Computed values

With r2SCAN, we obtain for BiMoO4 (P-1) a volume of 15 Å³ per atom. Calculations on Sb_C in C6O2F4 (P2_1/c) with the study of a defect in HSE06 (with r2SCAN+rVV10's lattice and size correction) yield a defect's donor level by HSE06, below the conduction-band bottom of 2.30 eV and a defect's deepest level by HSE06, from the nearer band edge of 0.53 eV. Calculations on Na2TiTeO6 (R3) with r2SCAN+rVV10 yield a shear modulus of 46 GPa and a Young's modulus of 117 GPa. Calculations on Ba15FeP48 (P1) with r2SCANh (remark: the magnetic order is undecided) yield a largest atomic moment of 3.43 μB and a magnetisation of 0.03 T. Calculations on NaAl(CO3)(OH)2 (Imma) with r2SCAN yield a shear modulus of 24 GPa and a Young's modulus of 65 GPa. With r2SCAN, against HSE06's band edges, we obtain for Ni_Cu in Cu2HgGeSeS3 (Cm) a defect's donor level, below the conduction-band bottom of 0.33 eV, a defect's deepest level, from the nearer band edge of 0.33 eV, a defect's classical barrier to capture of 0.50 eV and a peak energy of the acceptor's emission of 0.49 eV. With r2SCAN+rVV10, we obtain for SrPdBi2 (P4/nmm) a net magnetic moment of 0.0 μB per atom. With HSE06, we obtain for double perovskite Sr2MgUO6 a volume of 14 Å³ per atom. With HSE06, we obtain for wolframite-type ScTaO4 a calculated least direct gap of 5.81 eV and a calculated band gap with spin-orbit coupling of 5.80 eV. With r2SCAN, we obtain for Ti3Ga4 (I4/mmm) a density of 6.27 g/cm³, an energy above competing phases of 51 meV/atom, a cohesive energy of 4.09 eV/atom and a states at Fermi level of 0.70 per eV per atom. With HSE06, we obtain for HoClF2 (Pnma) (remark: 4f levels left out) a calculated band gap of 6.8 eV. Calculations on the (102) HfZrN surface (Pmn2_1) with r2SCAN yield a surface energy of 2.4 J/m².